At the HSE06 on r2SCAN geometries level, a Ga atom (neighbours O at 1.86, 1.86, 1.86 and 1.97 Å; nearest metal Ga at 2.83 Å; 3.33 Å from the defect) at an O vacancy (charge +2; the missing O was bonded to 1 Ga and 3 Zn; nearest metals Zn at 1.7 Å, Zn at 2.4 Å, Ga at 2.4 Å, Zn at 3.0 Å and Ga at 3.3 Å) in non-crystalline In–Ga–Zn oxide with [In]:[Ga]:[Zn] = 1:1:2 (remark: such values missed their lab check; a learned potential made the glass; includes a lasting rearrangement of the glass) shows a ⁷¹Ga quadrupolar coupling constant C_Q of 39.0 MHz and a ηQ of 0.40.

At the HSE06 at r2SCAN's lattice level, a nearest-neighbor Sn_{Ga}–Si_{As} pair in zincblende gallium monoarsenide (F-43m) (C3v-symmetric defect, net charge 0) shows an average Si–Ga bond length (3 bonds of the defect Si, 64-site supercell, single k-point) of 2.378 Å.

At the HSE06 hybrid DFT level, Cu on Al's site in alpha-Al2O3 (R-3c) (net spin 1 μB at charge -1 and 0 μB at charge -2) shows a ΔQ (-1/-2) of 3.78 amu^½ Å and a largest atomic displacement between the -1 and -2 charge states of 0.43 Å.

At the ωB97M-V//ωB97X-D3(BJ) level, the gas-phase reaction between RuCl4 and SiCl2 yielding the insertion product Ru(SiCl3)Cl3 (remark: this method missed its lab check on transition metals' reaction enthalpies; a ground state's spin is unsure) shows a 298 K reaction enthalpy of -273.1 kJ/mol, a Gibbs free energy of reaction at 100 °C and 1 bar of -205.9 kJ/mol, a Gibbs free energy of reaction at 200 °C and 1 bar of -187.3 kJ/mol, a Gibbs free energy of reaction at 300 °C and 1 bar of -168.9 kJ/mol and a Gibbs free energy of reaction at 400 °C and 1 bar of -150.5 kJ/mol.

According to DD-r2SCAN, a nearest-neighbor Y_{Ge}–F_{O} pair in α-quartz germanium(IV) oxide (P3_121) (lowest-energy configuration for each charge state) (remark: not checked against measurements) has an algebraically smallest eigenvalue of Pij, the elastic dipole tensor, in the 0 charge state (positive if the crystal expands) of 1.5 eV, a median of the three elastic dipole tensor eigenvalues for the defect with charge 0 (positive when the crystal tends to expand) of 5.4 eV and a P1 in the 0 charge state (elastic dipole principal values ordered P1 ≥ P2 ≥ P3, positive for dilatation of the crystal) of 7.9 eV.

According to r2SCAN meta-GGA, a nearest-neighbor Mg_{B}–C_{N} pair in c-boron nitride (lowest-energy configuration for each charge state) (remark: not checked against measurements) has an algebraically smallest eigenvalue of Pij, the elastic dipole tensor, in the 0 charge state (positive if the crystal expands) of 20.2 eV, a median of the three elastic dipole tensor eigenvalues for the defect with charge 0 (positive when the crystal tends to expand) of 30.4 eV and a P1 in the 0 charge state (elastic dipole principal values ordered P1 ≥ P2 ≥ P3, positive for dilatation of the crystal) of 30.4 eV.

According to HSE06 on r2SCAN geometries, an In atom (bonded to 6 O; 3.63 Å from the defect) at interstitial H (charge -1; as H on metal; nearest metals Ga at 1.7 Å, In at 2.3 Å, Ga at 2.9 Å, Ga at 3.2 Å and In at 3.3 Å) in amorphous InGaO_x (In/Ga = 3/1) (remark: such values missed their lab check, which had only other elements; a learned potential made the glass; usually not the lowest form at this charge) has a ¹¹⁵In NMR quadrupolar coupling parameter C_Q of 134 MHz.

According to rev-vdW-DF2, SiH2Cl on Ni/Si-terminated NiSi(111) with 2.6 preadsorbed PF3 per nm² (slab cell with a surface area of 1.16 nm²) (remark: this method missed its lab check on clean surfaces) has a formation energy relative to SiH4(g), HCl(g) and H2(g) of -1.75 eV and an adsorption energy difference from the bare surface (positive if weaker) of 0.01 eV.

At the r2SCAN+rVV10 with HSE06 band edges level, the point defect Ta_{i} in ordered GeSe0.25S0.75 (P-1) (atomically ordered alloy) (remark: a lower state may be missing; spin-orbit coupling matters here, and is left out; less sure for a partly filled d or f shell) shows a (+3/+4) defect level above the top of the valence band of 0.31 eV and a (+3/+4) defect level below the bottom of the conduction band of 1.31 eV.

According to transition-state theory on PBEsol with r2SCAN+rVV10's prefactor, an isolated Cr adatom at the A-type step (square microfacet) of Ir(111) (remark: the same calculation in r2SCAN+rVV10 missed its lab check on barriers) has a terrace diffusion hop rate per path at 25 °C of 2.2e+08 s⁻¹, a terrace diffusion hop rate per path at 100 °C of 1.4e+09 s⁻¹, a terrace diffusion hop rate per path at 250 °C of 1.2e+10 s⁻¹ and a terrace diffusion hop rate per path at 400 °C of 3.9e+10 s⁻¹.

According to r2SCAN meta-GGA, a Ga atom (bonded to 5 O; 2.95 Å from the defect) at interstitial H (charge -1; as a hydroxyl; nearest metals In at 2.4 Å, In at 2.5 Å, In at 2.5 Å, In at 2.6 Å and Ga at 3.0 Å) in amorphous InGaO_x (In/Ga = 2/1) (remark: not checked against measurements; a learned potential made the glass; metals trap two of the electrons, and in HSE06 such forms are almost never as stable as charge +1; includes a lasting rearrangement of the glass; without the cell's charged background, about 0.2 eV higher per unit of positive charge; with the core hole its sign may differ) has a Ga 1s XPS binding energy shift (initial-state approximation) referenced to the mean of all Ga sites in the defect-free film of 0.00 eV and an initial-state Ga 1s core-level binding energy shift relative to the same atom in the defect-free structure of 0.01 eV.

At the r2SCAN meta-GGA level, a nearest-neighbor H_{i}–N_{O} pair in ferroelectric orthorhombic hafnium(IV) oxide (charge +2, at a 3-fold site of O, C1 symmetry, local vibrational mode: the 2nd highest of 4, a bend or wag of H across its bond to N) shows an ω_harm of 1377 1/cm, a harmonic vibrational frequency of the deuterated defect (H → D) of 1020 1/cm, a localised-mode wavenumber in the harmonic approximation for ¹⁵N rather than ¹⁴N on the defect's N site of 1375 1/cm and an ω_harm (¹⁶O→¹⁸O, one O at 1.50 Å from defect N) of 1374 1/cm.

According to r2SCAN meta-GGA, interstitial He in CoAl (Pm-3m) (most stable site, He next to 2 Co) (remark: run without spin, though r2SCAN would give the crystal moments) has a minimum He-Co distance of 1.62 Å and a He offset from the nearest ideal Co position of 1.41 Å.

At the r2SCAN+rVV10 with HSE06 band edges level, the point defect K_{i} in clausthalite (lead monoselenide) (remark: a lower state may be missing; the guest may have taken a host atom's site; this method missed its lab check) shows a highest stable charge state of 1 e.

According to ωB97M-V//r2SCAN+rVV10, the reaction Si-H* + B2H6 → Si-B2H5* + H2 (ligand exchange on a hydrogen-ended surface) on Si(100)-(2×1) with H-Si-Si-H surface dimers (in-plane supercell area 1.18 nm²) (remark: not checked against measurements; other bonds change too) has a forward activation energy, maximum minimum-to-transition-state rise of 1.53 eV and a backward barrier, largest climb from a minimum to a saddle of 1.29 eV.

At the HSE06 hybrid DFT level, nitrogen vacancy (V_N) in the vicinity of the HfO2/GaN(0001) interface (0.9 Å into the GaN from interface 2 (N-face (000-1) GaN against HfO2), site bonded to 3 Ga + 1 Hf) (remark: one site in one model; the defect moves or rebonds away from this site) shows a net spin polarization N↑ − N↓ in charge state +3 of 0.00 μB and a shortest distance between neighboring atoms across the vacancy, Ga-Hf, charge state +3 of 3.15 Å.

According to RPBE//r2SCAN+rVV10, a restructured fluorinated hexagonal-La2O3(0001) slab with F, after exchanging 0.8 O per nm² for 2 F each (1.20 nm² slab cell) has a shift of the vacuum level from the unmodified surface, relative to the potential deep in the slab of 0.02 eV.

At the r2SCAN+rVV10 on rescaled rev-vdW-DF2 geometries level, Ni in place of one Si atom 5.0 Å below the Si/Ti-terminated TiSi(210) surface (axes b < c < a) (remark: the same calculation in rev-vdW-DF2 missed its lab check on pure metals) shows a substitutional formation energy referenced to ferromagnetic solid Ni and to solid Si of 0.94 eV.

According to B2GP-PLYP-D3(BJ)//ωB97X-D3(BJ), the gas-phase dissociation SbH2(NHtBu) → SbH2 + NHtBu (remark: not checked against measurements) has a bond dissociation energy D_0 of 2.35 eV.

At the r2SCAN meta-GGA level, the 12 non-hydroxyl O atoms (those within 4 Å of the defect) at interstitial H (charge -1; as a hydroxyl; nearest metals Zn at 2.4 Å, Ga at 2.4 Å, Ga at 2.5 Å, Ga at 2.7 Å and In at 2.9 Å) in amorphous In-Ga-Zn oxide (In:Ga:Zn = 3:2:1) (remark: not checked against measurements; a learned potential made the glass; metals trap two of the electrons, and in HSE06 such forms are almost never as stable as charge +1; includes a lasting rearrangement of the glass; without the cell's charged background, about 0.2 eV higher per unit of positive charge) shows an average initial-state O 1s core-level binding energy shift relative to the same atoms in the defect-free structure of -0.03 eV.

According to HSE06 hybrid DFT, a nearest-neighbor Ca_{Zr}–C_{O} pair in baddeleyite (zirconium(IV) oxide) (charge -1, spin 1/2, on the O site with 3 Zr at a mean 2.09 Å, about C1 symmetry, nucleus: Zr with 7 O at 2.05 to 2.27 Å, 3.13 Å from the atom with the most spin) has a quadrupole interaction constant eQV_zz/h for zirconium-91 of -23.7 MHz, a quadrupolar asymmetry parameter ηQ of 0.88, an atomic spin population (Voronoi partitioning) of 0.012 electrons, a Ns↑ − Ns↓ in the atom's PAW sphere of 0.004 electrons, a p-orbital spin population in the atom's PAW sphere of 0.001 electrons and an atomic d spin population ρd (PAW sphere) of 0.008 electrons.

At the RPBE//rev-vdW-DF2 level, adsorbed MoO2Cl2 on Mo(321) with preadsorbed NH at 12.6 per nm² (slab cell with a surface area of 1.11 nm²) (remark: the same calculation in rev-vdW-DF2 missed its lab check on clean surfaces; a bond is so stretched that an adsorbate may be little more than its pieces; it may split as it lands) shows a ΔE_ads (negative for stable adsorption) of -1.76 eV.

According to r2SCAN meta-GGA, a nearest-neighbor V_{Sc}–N_{O} pair in cubic scandium sesquioxide (charge 0, C1 symmetry, local vibrational mode: the only one, mainly a stretch of O-N) has a KE(defect N)/KE(mode) of 0.55, a squared amplitude of the normalised mass-weighted eigenvector on one O atom at a distance of 1.26 Å from the defect N of 0.45 and an angle of the mode eigenvector to a ⟨110⟩ axis at the defect's nitrogen atom of 5 deg.

At the r2SCAN meta-GGA level, the point defect Ca_{Si} in titanium disilicide (Fddd) (remark: not checked against measurements) shows a dissolution energy of Ca with elemental bulk Ca and Si as reference states of 3.03 eV.